We ran harmonic transition-state theory on rev-vdW-DF2 on dissociation of adsorbed Si$_{3}$H$_{8}$ into SiH$_{3}$SiH$_{2}$SiH$_{2}$* and H* on the Ru/Si-terminated (110) surface of CsCl-type RuSi at a F precoverage of 12.3 nm⁻² (A = 0.97 nm²) (remark: this method missed its lab check on clean surfaces' barriers; the surface itself rearranges; the layer rearranges into a lower form than its reference; an adsorbed state may be short-lived; it may split as it lands; the layer has a lower arrangement that the search missed; counts from the reactant's rearranged layer; may include a further rebuilding of the surface) and found that its log10 of the forward rate constant in s⁻¹ (200 °C) is 8.7, its log10 of the forward rate constant in s⁻¹ (300 °C) is 9.5 and its log10 of the forward rate constant in s⁻¹ (400 °C) is 10.0.

We ran HSE06 on r2SCAN geometries on an O atom (bonded to 3 In and 1 Zn at 2.03 to 2.35 Å) in amorphous phase of In-Ga-Zn-O with 5:1:6 cation stoichiometry (quenched structure 7, no defects) (remark: such values missed their lab check; a learned potential made the glass) and found that its quadrupole coupling C_Q of ¹⁷O is -3.52 MHz.

When V_O near the HfO$_{2}$/GaAs(001) interface (Ga-terminated GaAs) (4.4 Å into the amorphous HfO2 from interface 2, the lower cation-terminated (001) face of GaAs against HfO2, at a site bonded to 3 Hf) is calculated with HSE06 (remark: one site in one model; shallow levels aren't counted; a lower structure may be missing), the stable charge across the gap of GaAs is 2 e.

We ran PBEsol on Zn at the Si position in β-Si$_{3}$N$_{4}$ (neutral defect with 2 unpaired electrons) (remark: its small supercell probably lowers the symmetry; the force constants are rough; sensitive to a small gap between the defect's levels) and found that its stretching force constant between Zn and N (the 2 nearest N) is 10.9 eV/Å² and its stretching force constant between Zn and N (the 3rd to 4th nearest N) is 8.1 eV/Å².

When HF$_{2}$⁻-mediated Si–N bond breaking in the Si(NH$_{2}$)$_{3}$-NH$_{2}$ cluster model of silicon nitride in water (no further explicit waters, etchant at 1 mol/L, associative path) is calculated with PBE0-D3(BJ)/SMD//B3LYP-D4 (remark: this method missed its lab check; with so few waters the barrier may be far off; ωB97M-V's Si-N barriers are far below those from measured etch rates), the Gibbs energy barrier at 25 °C (largest rise from the reactants or any minimum reached first) is 72.7 kJ/mol and the log10 of the Eyring rate per bond in s⁻¹ (25 °C, 1 mol/L of etchant) is 0.1.

When interstitial O near the interface of amorphous HfO2 on amorphous InGaZn4O7 (0.1 Å into the amorphous InGaZn4O7 from interface 2, bonded to 2 O at charge +2, bonded to 1 Ga + 1 Hf + 1 Zn at charge -2) is calculated with TASK (remark: one site in one model; not converged with the cell's size; the same calculation in HSE06 missed its lab check), the effective correlation energy U (charge -1) is -0.86 eV.

We ran binary-encounter-Bethe (BEB) theory on G0W0 levels//ωB97X-D3(BJ) on gaseous SiMe2(tBu) (name: (tert-butyl)dimethylsilicon) (remark: not checked against measurements) and found that its total electron-impact ionization cross section at 50 eV is 21.5 Å², its total electron-impact ionization cross section at 70 eV is 22.4 Å², its total electron-impact ionization cross section at 100 eV is 21.3 Å², its total electron-impact ionization cross section at 200 eV is 16.5 Å², its total electron-impact ionization cross section at 500 eV is 9.43 Å² and its total electron-impact ionization cross section at 1000 eV is 5.66 Å².

We ran ωB97M-V/C-PCM//B3LYP-D4 on the aqueous cleavage of the Si-O bond of Si(OH)3-OSiH3 (a cluster model of SiO2) by acid hydrolysis with H3O⁺ (6 further explicit waters, etchant at 1 mol/L, an alternative to the lowest path found, associative path) (remark: this method missed its lab check; probably too high, as the hydronium must stay beside the bond) and found that its Gibbs energy barrier at 25 °C (largest rise from the reactants or any minimum reached first) is 79.9 kJ/mol.

When solid Co(C17H23)2 (C17H23 has SMILES CC(C)(C)c1c[c-](C(C)(C)C)c2ccccc12) (4 formula units per primitive cell of the P21/c molecular crystal) is calculated with rev-vdW-DF2, the density is 1.248 g/cm³ and the lattice constant along the unique axis is 9.617 Å.

We ran r²SCAN on a Ga atom (bonded to 4 O; 3.83 Å from the defect) at an O vacancy holding one H (charge -1; as H on metal; the missing O was bonded to 1 In and 2 Ga; nearest metals Ga at 1.5 Å, In at 1.6 Å, Ga at 2.3 Å, Ga at 3.3 Å and In at 3.4 Å) in amorphous In-Ga oxide (In:Ga = 1:2) (remark: not checked against measurements; a learned potential made the glass; metals trap two of the electrons, and in HSE06 such forms are almost never as stable as charge +1; without the cell's charged background, about 0.2 eV higher per unit of positive charge; with the core hole its sign may differ) and found that its initial-state Ga 1s binding-energy shift (relative to its element's mean in the defect-free film) is -0.07 eV and its initial-state Ga 1s binding-energy shift (relative to the same atom without the defect) is 0.05 eV.

When a C interstitial in zincite (ZnO) (defect charge +1, spin moment 1 μ$_{B}$, 1×10²⁰ defects per cm³, phonon-electron scattering not included) is calculated with PBEsol (partly with r2SCAN force constants) + T-matrix and Boltzmann transport (remark: the same calculation in r2SCAN missed its lab check on dopants that give free carriers; the defect's scattering is probably a little low; leaves out scattering by the defect's spin or reorientation; from a small supercell, whose images affect the defect strongly; the longest shear waves are probably too slow; rough, as an atom is too loosely held to be harmonic), the mean phonon-defect scattering rate from the force-constant change alone (0.5 THz) is 0.10 ns⁻¹ and the mean phonon-defect scattering rate from the force-constant change alone (1 THz) is 1.2 ns⁻¹.

When the reaction of HF with Si(OH)(GeH$_{3}$)$_{2}$(SiH$_{3}$) in water to give SiF(OH)(GeH$_{3}$)(SiH$_{3}$) and GeH$_{4}$ (undissociated species, c = 1 mol/L, pure H2O as implicit solvent only) is calculated with DLPNO-CCSD(T)/CBS//B3LYP-D4 plus ωB97M-V/SMD solvation (remark: checked against only a few measurements; the continuum hydrates HF too weakly), the Gibbs energy of reaction at 25 °C is -112.5 kJ/mol.

When In migration by the vacancy mechanism in Nb4N3 [I4/mmm] (on Nb's site, paired with a vacancy of Nb, rich limits set by the pure elements or spontaneous vacancies, ignoring other compounds) is calculated with optB86b-vdW on r2SCAN geometries (remark: the same calculation in r2SCAN missed its lab check; diffusion in real samples may be far faster), the activation energy of diffusion with equilibrium vacancies (Nb-rich) is 5.19 eV and the activation energy of diffusion with equilibrium vacancies (N-rich) is 3.17 eV.

When the band of the Hf-O stretch of OH bonded to Hf (mixed with the bend of OH bonded to Hf; the 2nd highest in wavenumber of 3 such; one mode per cell) at the reacting site after the step O-HfCl(OH)2* + H2O → O-Hf(OH)3* + HCl (earlier: HfCl4 binds at O-H and loses Cl as HCl, then H2O replaces the grafted group's Cl with OH, releasing HCl (twice)) on α-cristobalite SiO2(101) with 4.9 single silanols per nm² (1.6 nm² cell) is calculated with r2SCAN+rVV10 (remark: not checked against measurements; the product may have lower forms), the infrared intensity (per cell, field normal to the surface) is 0.3 km/mol.

When a gain peak (mostly the antisymmetric C-H stretch of CH3 bonded to Si) in the infrared difference spectrum (after less before, reacting groups only, field normal to the surface, 20 cm-1 line width) of the step O-H* + SiMe3(NMe2) → O-SiMe3* + HNMe2 on hydroxylated hexagonal La$_{2}$O$_{3}$(0001) at a coverage of 10.0 OH per nm² (simulation cell of 1.2 nm²) is calculated with r2SCAN+rVV10 (remark: such values missed their lab check in r2SCAN+rVV10; one of several forms of this termination; the product may have lower forms), the harmonic wavenumber is 3087 cm-1.

We ran B2GP-PLYP-D3(BJ)//ωB97X-D3(BJ) on gaseous Sc(NHMe)3 (name: tris(methylamido)scandium) (remark: not checked against measurements; the ion is at best metastable) and found that its adiabatic electron affinity is 0.08 eV and its anion vertical detachment energy is 0.42 eV.

When a Zn atom (bonded to 4 O; 3.73 Å from the defect) at an O vacancy (charge +2; the missing O was bonded to 1 In and 2 Ga; nearest metals Ga at 1.8 Å, In at 2.4 Å, Ga at 2.7 Å, Ga at 3.2 Å and In at 3.6 Å) in amorphous phase of In-Ga-Zn-O with 1:1:2 cation stoichiometry is calculated with HSE06 on r2SCAN geometries (remark: such values missed their lab check; a learned potential made the glass), the quadrupole coupling C_Q of ⁶⁷Zn is 31.0 MHz.

We ran r²SCAN on a Zn atom (bonded to 4 O and 1 H; to 4 O without the defect; 2.10 Å from the defect) at interstitial H (charge -1; as H on metal; nearest metals Ga at 1.6 Å, Zn at 2.1 Å, Zn at 2.8 Å, Ga at 2.9 Å and Zn at 3.5 Å) in a-GaZnO (Ga:Zn = 2:1) (remark: not checked against measurements; a learned potential made the glass; usually not the lowest form at this charge; includes a lasting rearrangement of the glass; without the cell's charged background, about 0.2 eV higher per unit of positive charge; with the core hole its sign may differ) and found that its initial-state Zn 1s binding-energy shift (relative to its element's mean in the defect-free film) is 0.14 eV and its initial-state Zn 1s binding-energy shift (relative to the same atom without the defect) is -0.11 eV.

When C on Al's site next to Mg on Al's site in α-Al2O3 [R-3c] (charge +1, spin 1/2, about C1 symmetry, nucleus: Al with 6 O at 1.86 to 1.96 Å, 1.91 Å from the atom with the most spin) is calculated with PBEsol on HSE06 geometries (remark: the isotropic part lacks core polarization), the isotropic ²⁷Al hyperfine coupling a is -15.2 MHz and the axial ²⁷Al hyperfine coupling b (A∥ = a + 2b) is 0.66 MHz.

When a self-supporting film (orientation (100), thickness 2.87 nm) of AlSc [Pm-3m, #221] (17 atomic layers, symmetric Al termination) is calculated with PBEsol on rescaled r2SCAN geometries, the density of states at the Fermi level is 0.406 states/(eV atom).

We ran rev-vdW-DF2 on Ti(CH3CH(CH3)O)3(CH3C(CH3)O) adsorbed on Si/Ti-terminated Ti5Si3(0001) (remark: the program warned about an electronic state) and found that its shortest bond from adsorbate Ti to surface Si is 2.86 Å, its shortest bond from adsorbate Ti to surface Ti is 2.94 Å, its shortest bond from adsorbate O to surface Ti is 2.04 Å, its longest C-C bond length within the adsorbate is 1.53 Å, its longest Ti-O bond length within the adsorbate is 2.12 Å and its longest C-O bond length within the adsorbate is 1.51 Å.

We ran binary-encounter-Bethe (BEB) theory on G0W0 levels//ωB97X-D3(BJ) on gaseous S(NEt2)2 (name: bis(diethylamido)sulfur) (remark: not checked against measurements) and found that its electron-impact ionization rate coefficient (Maxwellian electrons, kT = 2 eV) is 1.1e-15 m³/s, its electron-impact ionization rate coefficient (Maxwellian electrons, kT = 3 eV) is 7.6e-15 m³/s, its electron-impact ionization rate coefficient (Maxwellian electrons, kT = 5 eV) is 4.6e-14 m³/s and its electron-impact ionization rate coefficient (Maxwellian electrons, kT = 10 eV) is 2.3e-13 m³/s.

When the first transition state in the aqueous oxidation of the Ga-Sb bond of Ga(OH)2(H2O)-SbH2 (a cluster model of GaSb) by H2O2 (3 further explicit waters, etchant at 1 mol/L, multistep oxidation; at this point: Ga-O forms, Ga-O breaks and 3 H transfers) is calculated with B3LYP-D4/C-PCM, the Ga-Sb distance (bond to the leaving group) is 2.640 Å, the magnitude of the imaginary frequency is 698 cm-1, the Ga-O distance (forming bond) is 2.034 Å and the angle between the forming bond and the bond to the leaving group is 97 degrees.

We ran ωB97M-V/SMD//B3LYP-D4 with no outer waters on the [Sc(C$_{4}$H$_{5}$O$_{6}$)(H$_{2}$O)$_{6}$]2+ cation in aqueous media (dodecahedral, singlet, ligand bound by 1 alcohol OH and 1 carboxyl O, protonated at alcohol O, carboxyl O and coordinated alcohol O; ligand, in any protonation state: L-tartrate) and found that its HOMO energy is -10.492 eV, its LUMO energy (may be a diffuse state) is 0.339 eV, its continuum solvation energy is -976.3 kJ/mol and its dipole moment (about the center of mass) is 23.91 D.

When random vacancies on the Al sublattice of Al$_{3}$Ni$_{5}$ [Cmmm, #65] (starting from ferromagnetic order, with defects on 17% of aluminum positions, or 6.2 out of 100 sites in the crystal) is calculated with LDA on PBEsol geometries, the mean size of an atom's magnetic moment is 0.00 μB and the largest size of an atom's magnetic moment is 0.00 μB.

We ran transition-state theory on rev-vdW-DF2 on a single Ir adatom on monolayer h-BN under 3% of biaxial tension (remark: the same calculation in r2SCAN+rVV10 missed its lab check on barriers; the search for paths was incomplete; a saddle lies slightly off the traced path; functionals disagree on its spin; the prefactor is assumed, and may be tenfold off) and found that its rate per path of hopping in the easiest direction (25 °C) is 850000 s⁻¹, its rate per path of hopping in the easiest direction (100 °C) is 2.6e+07 s⁻¹, its rate per path of hopping in the easiest direction (250 °C) is 1.3e+09 s⁻¹ and its rate per path of hopping in the easiest direction (400 °C) is 1.3e+10 s⁻¹.

We ran PBEsol on HSE06 geometries on Au on Ga's site in beta-Ga2O3 [C2/m] (charge -1, spin 1/2, on the Ga site with 6 O at a mean 2.00 Å, about C1 symmetry, nucleus: Ga with 4 O at 1.80 to 1.86 Å, 3.37 Å from the atom with the most spin) (remark: the isotropic part lacks core polarization) and found that its isotropic ⁶⁹Ga hyperfine coupling a is 20.7 MHz and its axial ⁶⁹Ga hyperfine coupling b (A∥ = a + 2b) is 2.49 MHz.

When the aqueous half-reaction [Te(OH)$_{6}$] + 2 e⁻ ⇌ [TeO$_{3}$]²⁻ + 3 H$_{2}$O is calculated with DLPNO-CCSD(T)/CBS//B3LYP-D4 plus ωB97M-V/SMD solvation with no outer waters and a literature proton hydration energy (remark: the same calculation in ωB97M-V/SMD missed its lab check; the method's mean absolute error on like measurements is 0.29 V), the standard reduction potential vs SHE is 0.32 V.

When S at the O position in Al$_{2}$MgO$_{4}$ spinel (Δμ$_{i}$ = 0 for all elements, relative to the elemental phases) is calculated with rev-vdW-DF2 with HSE06 band edges (remark: not checked against measurements), the formation energy with Fermi level in mid gap is 5.39 eV and the most stable charge with Fermi level in mid gap is 0.00 e.

When tungsten diffusion along the CSL heterointerface of Ru(0001) and N-terminated TiN(111) (16:13 surface unit cells, twist angle 13.9°, in-plane strain in TiN of 0.3% and 0.3%) is calculated with PBEsol (remark: the same calculation in r2SCAN missed its lab check; an idealized interface), the migration barrier of the pair of substitutional W and a vacancy on Ru sites (along [2-1-10]) is 2.93 eV and the migration barrier of the pair of substitutional W and a vacancy on Ru sites (along [01-10]) is 2.93 eV.

We ran harmonic transition-state theory on RPBE//rev-vdW-DF2 on the reaction Ru(cod)(CO)3* → Ru(cod)(CO)2* + CO* on Ru(0001) precovered with 10.1 H per nm² (1.59 nm² cell, cod: 1,5-cyclooctadiene) (remark: a bond is so stretched that an adsorbate may be little more than its pieces; a ligand is bound by another atom than usual; the search may have missed a lower arrangement of the layer; may be too fast, as any rise to the separated fragments isn't counted) and found that its log10 of the forward rate constant in s⁻¹ (200 °C) is 13.0, its log10 of the forward rate constant in s⁻¹ (300 °C) is 13.0 and its log10 of the forward rate constant in s⁻¹ (400 °C) is 13.0.

We ran ωB97M-V/C-PCM//B3LYP-D4 on hydrolysis of the Si–Ge bond in the SiGe cluster model Si(OH)$_{2}$F-GeH$_{3}$ by H2O in aqueous solution (in neat water with 3 additional explicit waters, associative route) (remark: this method missed its lab check) and found that its Gibbs energy of the product complex relative to the separated reactants (25 °C) is -84.8 kJ/mol.